crystal & space group & method & volume [Å³ per atom] \\
\hline
MnV4Te4 & Cm & r2SCAN+rVV10 & 22.1 \\
Na$_{5}$MnOF$_{5}$ & R3m & r2SCAN+U & 12.4 \\
Zn$_{2}$GeO$_{3}$ & C2/c & DFT-r2SCAN & 13.8 \\
CsIBr$_{2}$ & Pnma & r2SCAN+rVV10 & 39.5 \\
AuHfTiO$_{5}$ & P2$_{1}$/c & r2SCAN+U & 12.4 \\
ThIrCu & Pnma & DFT-r2SCAN & 19.5 \\
NaCuCoSe$_{2}$ & P3m1 & DFT-r2SCAN & 19.7 \\
LaCr3Sn & P21/m & DFT-r2SCAN & 21.1 \\